First-principles data

Q: What does SevenNet-0 (machine-learned potential) give for Sr2ZrHfO6 (space group P4mm)?
A: The formation energy is -3.31 eV atom⁻¹.

Q: What does RPBE give for trigonal Se1 Si1 Sr3 (space group P3m1)?
A: The theoretical smallest direct gap is 0.732 eV.

Task: estimate the LDA result for monoclinic N2 P2 Sn3 (space group P21/m).
Answer: volume 20.6 Å³ per atom

Task: estimate the PBE+U result for orthorhombic Ba1 C2 Fe2 O7 (space group Cmcm).
Answer: length of lattice vector a 12.22 Å, unit-cell parameter b 8.862 Å and lattice parameter c 6.377 Å

Q: What does WC give for rhombohedral Al1 Ga1 O3 (space group R3c)?
A: The hole effective mass mh* harmonically averaged over directions is 1.504 m_e.

Q: What does r2SCAN give for C14 ScMn2 (space group P63/mmc) (remark: doubtful: it includes the strain energy of another functional's geometry)?
A: The formation energy is 0.18 eV atom⁻¹.

Q: What does PBE give for triclinic Mo6 Pb1 S4 Se4 (space group P-1) (+1% (001) biaxial strain, out-of-plane dimension fixed) (remark: doubtful: the average over energy may be far from the value at the Fermi level itself, and can even change the other way)?
A: The electronic DOS in a window of about ±0.4 eV centered on the Fermi energy is 0.454 states/eV per atom.

Q: What does PBEsol give for a two-dimensional structure of S5 Te1 W3 (remark: doubtful)?
A: The electron affinity (EA) is 3.34 eV.

Task: estimate the PBE result for Ba2ScTaS6 (space group R-3).
Answer: theoretical electronic band gap 0.77 eV

Q: What does PBEsol give for Ge3Si3N8 (space group Pm)?
A: The volume is 11.6 Å³ per atom.

In experiments on HgSe (tiemannite, F-43m), the density is 8.239 g/cm³ (X-ray).
Task: estimate the PBE result for wurtzite HgSe.
Answer: calculated density 7.519 g/cm^3, mean nearest-neighbour (NN) spacing 2.714 Å, length of lattice vector a 4.433 Å, lattice parameter c 7.255 Å and average Hg-site bond length (4 nearest neighbors) 2.717 Å

Task: estimate the PBEsol result for monoclinic Al1 As5 Ga7 P3 (space group Cm) (+0.8% (001) biaxial strain).
Answer: volume 21.9 Å³ per atom